DFT results

Compound & Case & Theory & Average length of the stretching bonds [Å] \\
\hline
α-cristobalite SiO2(101) with 4.9 single silanols per nm² & band of the Si-O stretch of O bonded to two Si (mixed with the O-Si stretch of SiH3 bonded to O; one mode per cell) at the reacting site before the step O-SiH3* + H2O → O-SiH2(OH)* + H2 (earlier: SiH3(NiPr2) binds at O-H and loses NiPr2 as HNiPr2), 1.6 nm² cell & DFT-PBEsol & 1.613 \\